DFT results

| Formula | System | Theory | Remark | net energy change on reversing the polarization from down to up [J m-2] |
|---|---|---|---|---|
| MFM capacitor at 0 V (ferroelectric: tetragonal P4mm PbZr0.5Ti0.5O3 (001), both electrodes: Ni (001)) | 16 cation planes thick, ending in (Zr,Ti)O2 below and PbO above, ordered alloy, fcc Ni strained to fit the film, single domain | PBEsol with a finer k-mesh on r2SCAN+rVV10 geometries | not checked against measurements; an interface reacted | -0.41 |